Simulation summary

Calculations on TiV2NbSi8 [Pmm2] with MACE-MPA-0 (machine-learned potential) (remark: without LO-TO splitting) yield a highest optical phonon frequency at Γ of 421 cm^-1.
With DFT (PBEsol), we obtain for Y$_3$In$_2$Al$_2$GaN$_8$ [Cm, monoclinic] (-1.2% uniaxial strain along [100]) a volume per atom of 11.8 A^3/atom.
With rigid-ion Morse (force field), we obtain for Sc2GeSiO7 [Cm] (+1.5% biaxial strain in the (001) plane) a strain-induced change in total energy of 3.344 meV atom⁻¹ and an avg. in-plane stress (+ = tension) of 2.904 GPa.
With DFT-LDA, we obtain for TiPb$_3$O$_6$ [P4/mmm, tetragonal] a volume per atom of 13.0 A^3/atom.
With DFT (PBEsol), we obtain for Al$_2$CoNi [P4/mmm, tetragonal] an enthalpy of formation of -0.64 eV atom⁻¹.
With MACE-MPA-0 (machine-learned potential), we obtain for ZnO [P63mc] a volume per atom of 12.4 A^3/atom.
With DFT (PBE), we obtain for L21 Ni$_2$MnSb an enthalpy of formation of -0.10 eV atom⁻¹.
Calculations on Y$_3$Ni$_{13}$B$_2$ [P6/mmm, hexagonal] (+1.5% biaxial strain in the (0001) plane, other dimensions held) with CHGNet 0.3.0 (machine-learned potential) yield a strain-induced change in total energy of 5.721 meV atom⁻¹ and an avg. in-plane stress (+ = tension) of 4.541 GPa.